First-principles data

Calculations on the CHCCCHCHO + O → CHCCCHCO + OH reaction with all species adsorbed on Rh(100) with RPBE//rev-vdW-DF2 (remark: not checked against measurements) yield a reaction energy E_rxn, non-interacting separate adsorbates of -0.44 eV.
Calculations on the reaction Si-H + H2 → Si-H + H2 of one molecule with one Si-H bond in silicon-rich hydrogenated amorphous silicon nitride (SiN:H) with 13% H (modelled as Si52N56H16) (at one 1.49 Å bond picked for a low transition state, with the attacked Si bonded to 1 H, 2 N and 1 Si, and the leaving H to 1 Si) with r2SCAN on r2SCAN+rVV10 geometries (remark: the same calculation in r2SCAN+rVV10 missed its lab check on reaction energies; the glass is a bond-switching model; an exchange, so it measures only a rearrangement of the glass) yield a reaction energy (relative to the gas-phase molecule and pristine glass, by-product in the gas phase, negative if exothermic) of 0.00 eV.
With RPBE//r2SCAN+rVV10, we obtain for the ligand transfer F* + SiCl3(CH3) → Cl* + SiFCl2(CH3), which hands Cl to a top Ga atom (originally bonded to 5 F) on fivefold-coordinated site on GaF3(01-12) (periodic surface cell, 2.01 nm² in area) (remark: not checked against measurements; the ligand ends on another atom) a reaction energy from the most strongly bound state found to the separated products of -0.29 eV.
With r2SCAN+rVV10//rev-vdW-DF2, we obtain for the surface reaction SiH2I2* → SiHI2* + H* over NiSi(111) (Ni/Si termination) at an iPr-dad coverage of 0.6 per nm² (1.54 nm² cell, iPr-dad: 1,4-diisopropyl-1,4-diazabutadiene) (remark: not checked against measurements; an adsorbed state may be short-lived) a reaction energy E_rxn, non-interacting separate adsorbates of -0.09 eV.
With HSE06-D3(BJ)//r2SCAN+rVV10, we obtain for the etch step (*Si)2(*SiH)GeH → the surface without it + GeH2(g) (GeH2 leaving, with its neighbour's H) on Si0.5Ge0.5(100)-(2×1), with one H on each dimer atom (at the Ge that starts bonded to H at 1.54, Si at 2.40, Si at 2.41 and Si at 2.44 Å, whose 2.41 Å bond breaks, whose 2.40 Å bond breaks, whose 2.44 Å bond breaks, 1.22 nm² cell) (remark: r2SCAN+rVV10 missed its lab check on desorption; for the first to leave a perfect terrace; one random arrangement of the alloy; other bonds change too) a reaction energy ΔE with the products at infinite separation of 5.97 eV.
Calculations on the reaction AlH2* + CuI* → AlH2I* + Cu* on Al/Cu-terminated η2-CuAl(001) (axes b < c < a) with rev-vdW-DF2 (remark: this method puts whole depositions too far uphill) yield a reaction energy E_rxn, non-interacting separate adsorbates of 0.42 eV.
Calculations on the reaction InMe3 → InMe2* + Me* (dissociative adsorption) on bare W(110) (1.13 nm² cell) with r2SCAN+rVV10 (remark: not checked against measurements; other bonds change too) yield a reaction energy from separated reactants to product of -4.18 eV.
With rev-vdW-DF2, we obtain for the elementary step Mo(CH2CHCH2)3(CH2CHCH)* → Mo(CH2CHCH2)3* + CH2CHCH* on Mo(110) at an O precoverage of 9.1 nm⁻² (slab area 1.75 × 10⁻¹⁴ cm² per cell) (remark: this method puts whole depositions too far uphill) a reaction energy E_rxn, non-interacting separate adsorbates of -0.83 eV.
Calculations on the dissociation of adsorbed H2O into adsorbed OH and H on CO-precovered Ru(0001) (9.8 CO per nm²) (slab area 1.02 × 10⁻¹⁴ cm² per cell) with rev-vdW-DF2 (remark: not checked against measurements) yield a reaction energy E_rxn, non-interacting separate adsorbates of 0.04 eV.
Calculations on SiCl2CH3* decomposition to CH3* and SiCl2* over the Si-terminated (210) facet of HfSi (lattice parameters ordered b < c < a) with r2SCAN+rVV10//rev-vdW-DF2 (remark: not checked against measurements) yield a reaction energy E_rxn, non-interacting separate adsorbates of 0.94 eV.
Calculations on the elementary step Al(CH2CHCH2)(CH3)* + * → Al(CH2CHCH2)* + CH3* on Al-terminated NiAl(100) with r2SCAN+rVV10//rev-vdW-DF2 (remark: this method puts whole depositions too far uphill) yield a reaction energy E_rxn, non-interacting separate adsorbates of -0.62 eV.
Calculations on the dissociation of adsorbed AlH(CH3)2 into adsorbed Al(CH3)2 and H on Al/Sc-terminated Al3Sc(111) with 5.2 preadsorbed I atoms per nm² (slab area 1.16 × 10⁻¹⁴ cm² per cell) with rev-vdW-DF2 (remark: this method puts whole depositions too far uphill; an adsorbed state may be short-lived; the layer rearranges into a higher form than its reference, and a lower one may exist) yield a reaction energy E_rxn, non-interacting separate adsorbates of -0.30 eV.
With RPBE//rev-vdW-DF2, we obtain for SiCl2(a) → SiCl(a) + Cl(a) on Si-terminated Mo3Si(110) predosed to a coverage of 8.9 C atoms/nm² (slab area 1.35 × 10⁻¹⁴ cm² per cell) (remark: not checked against measurements; the surface itself rearranges; an adsorbed state may be short-lived; the layer rearranges into a higher form than its reference, and a lower one may exist; may include a further rebuilding of the surface) a reaction energy E_rxn, non-interacting separate adsorbates of -0.43 eV.
Calculations on the reaction Ir(EtCp)(cod)* → Ir(cyclo[C(CHCH3)CHCHCHCH])(cod)* + H* on Ir(211) (cod: 1,5-cyclooctadiene) with RPBE//rev-vdW-DF2 (remark: this method puts whole depositions too far uphill; an adsorbate's ring lies on the surface, and has nearly left its metal) yield a reaction energy E_rxn, non-interacting separate adsorbates of -1.41 eV.
Calculations on the reaction Hf(NH3)Cp2Cl* → Hf(NH2)Cp2Cl* + H* on Hf/N-terminated HfN(100) with r2SCAN+rVV10//rev-vdW-DF2 (remark: this method puts whole depositions too far uphill) yield a reaction energy E_rxn, non-interacting separate adsorbates of -2.81 eV.
Calculations on the reaction O-AlMe(OiPr)* + O3 → O-Al(OiPr)(CH2-OOOH)* (oxidant's insertion; following O-H* + AlMe2(OiPr) → O-AlMe(OiPr)* + CH4; the grafted Al is bonded to one O and one OH of the surface) on hydroxylated alpha-Al2O3 (0001) surface with 15.3 bridging OH groups per square nanometre (slab model with a 1.37 nm² lateral cell) with ωB97M-V//r2SCAN+rVV10 (remark: not checked against measurements; other bonds change too) yield a reaction energy from separated reactants to product of -5.43 eV.
Calculations on the reaction H* + H* → H2(g) (recombinative desorption) at two bonded surface atoms (Ga-H and P-H) on otherwise bare GaAs(110) (slab model with a 1.35 nm² lateral cell) with HSE06-D3(BJ)//r2SCAN+rVV10 (remark: not checked against measurements) yield a reaction energy with products at infinite separation of 0.55 eV, a ΔE_rxn (adsorbed products, before desorption) of 0.44 eV and a desorption energy of the volatile product of 0.11 eV.
Calculations on the reaction CH3CHC* → CH2CHC* + H* on Pt(111) with RPBE//rev-vdW-DF2 (remark: not checked against measurements) yield a reaction energy E_rxn, non-interacting separate adsorbates of 0.39 eV.
With rev-vdW-DF2, we obtain for the surface step Si2H6* → SiH3SiH2* + H* on the Ni termination of δ-Ni2Si(100) (cell axes b < a < c) covered beforehand with 5.7 CO per nm² (slab area 1.05 × 10⁻¹⁴ cm² per cell) (remark: not checked against measurements; an adsorbate has partly split; it may split as it lands; the layer rearranges into a higher form than its reference, and a lower one may exist) a reaction energy E_rxn, non-interacting separate adsorbates of -0.22 eV.
Calculations on the reaction CN* → C* + N* on Ru/Si-terminated CsCl-type RuSi(110) precovered with 14.4 Si per nm² (slab area 0.97 × 10⁻¹⁴ cm² per cell) with RPBE//rev-vdW-DF2 (remark: not checked against measurements; the surface itself rearranges; an adsorbed state may be short-lived) yield a reaction energy E_rxn, non-interacting separate adsorbates of -0.69 eV.
Calculations on the reaction ZrBr4* + AlI2* → AlBrI2* + ZrBr3* on Al-terminated D023-ZrAl3(110) with r2SCAN+rVV10//rev-vdW-DF2 (remark: this method puts whole depositions too far uphill) yield a reaction energy E_rxn, non-interacting separate adsorbates of 0.52 eV.
With rev-vdW-DF2, we obtain for the reaction SiClF3* → SiClF2* + F* on Mo/Si-terminated tetragonal MoSi2(110) (remark: not checked against measurements) a reaction energy E_rxn, non-interacting separate adsorbates of -0.65 eV.
Calculations on the reaction Si-O + HF → Si-F + H-O of one molecule with one Si-O bond in non-crystalline CaMgSi2O6 (local geometry of one site picked for a low-energy final state: 1.91 Å bond from the attacked Si (5 O ligands) to the leaving O (bound to 2 Si and 1 Mg, angles to the bond 93° and 138°)) with r2SCAN+rVV10 (remark: this method missed its lab check on reaction energies; a learned potential made the glass; other bonds change too; the search is unsure in glasses with a metal; the molecule splits at another bond first) yield a reaction energy relative to the gas-phase molecule and the pristine glass (negative = exothermic) of -1.44 eV.
Calculations on the elementary step CCCC(CF2)O* → CCCC(CF)O* + F* on the Al/Cu-terminated θ-CuAl2(101) surface with r2SCAN+rVV10//rev-vdW-DF2 (remark: not checked against measurements; the surface itself rearranges) yield a reaction energy E_rxn, non-interacting separate adsorbates of -1.51 eV.
With PBE0-D3(BJ) on r2SCAN+rVV10 geometries, we obtain for the reaction Si-O + HCl → Si-Cl + H-O of one molecule with one Si-O bond in non-crystalline Zn2SiO4 (arithmetic mean across 3 typical bonds) (remark: the same calculation in r2SCAN+rVV10 missed its lab check on reaction energies; a learned potential made the glass; the search is unsure in glasses with a metal; many such bonds gave no path; at some sites the attacked bond doesn't fully break; at some sites it includes a lasting rearrangement of the glass) a reaction energy relative to the gas-phase molecule and the pristine glass (negative = exothermic) of 1.56 eV.
Calculations on the reaction Ga-O + HCl → Ga-Cl + H-O of one molecule with one Ga-O bond in non-crystalline Ga2O3 (one bond chosen as representative, 1.84 Å long, coordination 4 O at the attacked Ga and 3 Ga at the leaving O, angles to the bond at that O 114° and 114°) with PBE0-D3(BJ) on r2SCAN+rVV10 geometries (remark: the same calculation in r2SCAN+rVV10 missed its lab check on reaction energies; a learned potential made the glass; other bonds change too; the search is unsure in glasses with a metal; the molecule falls apart with no barrier; the attacked bond doesn't fully break) yield a reaction energy relative to the gas-phase molecule and the pristine glass (negative = exothermic) of 0.83 eV.
Calculations on the reaction Ru(dmbd)(CO)2* → Ru(CO)2* + dmbd* on Al/Ru-terminated RuAl(110) (dmbd: 2,3-dimethylbutadiene) with RPBE//rev-vdW-DF2 (remark: this method puts whole depositions too far uphill) yield a reaction energy E_rxn, non-interacting separate adsorbates of -0.03 eV.
Calculations on the reaction H2* → 2 H* on Si-terminated MnP-type RhSi(011) (axes b < a < c) precovered with 12.6 Si per nm² (1.58 nm² cell) with optB88-vdW//rev-vdW-DF2 (remark: not checked against measurements; the search may have missed a lower arrangement of the layer) yield a reaction energy E_rxn, non-interacting separate adsorbates of -0.62 eV.
Calculations on the etch step (*N)(*O)2Si(NH2) + HF(g) + NH3(g) → (*N)(*O)2SiF + NH3(g) + NH3(g) (HF replacing NH2, with NH3 as the proton's relay) on a-Si2N2O with coverages of 1.7 nm⁻² for NH2, 3.4 nm⁻² for OH and 3.4 nm⁻² for NH (at the Si atom initially bonded to two O (1.63, 1.64 Å) and two N (1.71, 1.72 Å), 1.71 Å bond cleaved, 1.18 nm² surface cell) with rev-vdW-DF2//r2SCAN+rVV10 (remark: not checked against measurements; its edge-sharing tetrahedra may be unusually reactive; one patch of a glass that a learned potential made; one site of one small amorphous model; the surface is metastable, as it has a lower form) yield an E_rxn (non-interacting products minus non-interacting reactants) of -0.84 eV, an energy of the adsorbed products relative to the separated reactants of -2.11 eV and a combined desorption energy of the two volatile products of 1.27 eV.
With HSE06-D3(BJ)//r2SCAN+rVV10, we obtain for the reaction Ge2H6(g) → GeH3* + GeH3* (dissociative adsorption; GeH3 goes to the Ge atom and GeH3 to the Ga atom) at the two atoms of one dimer (bare Ge and bare Ga) on H-terminated Ge(001)-(2×1) except at the reaction site (slab model with a 2.56 nm² lateral cell) (remark: not checked against measurements; its electronic state is in doubt) a reaction energy from separated reactants to product of -1.30 eV.
Calculations on the reaction Si-N + CH3OH → Si-OCH3 + H-N of one molecule with one Si-N bond in amorphous SiOCN with 11% H (modelled as Si40O40N18C10H14) (at one 1.75 Å bond picked for a low product, with the attacked Si bonded to 2 O and 2 N, and the leaving N to 3 Si at angles of 125° and 126° to the bond) with rev-vdW-DF2 on r2SCAN+rVV10 geometries (remark: the same calculation in r2SCAN+rVV10 missed its lab check on reaction energies; the glass is a bond-switching model) yield a reaction energy relative to the gas-phase molecule and the pristine glass (negative = exothermic) of -1.23 eV.
Calculations on the elementary step Si3H8(ads) + Br(ads) → SiH3SiH2SiH2(ads) + HBr(ads) on tetragonal WSi2(112) (Si termination) precovered with 6.4 Br nm⁻² (slab area 1.24 × 10⁻¹⁴ cm² per cell) with RPBE//rev-vdW-DF2 (remark: not checked against measurements; the surface itself rearranges; the layer rearranges into a higher form than its reference, and a lower one may exist; the layer rearranges into a lower form than its reference; the layer has a lower arrangement that the search missed) yield a reaction energy E_rxn, non-interacting separate adsorbates of 1.57 eV.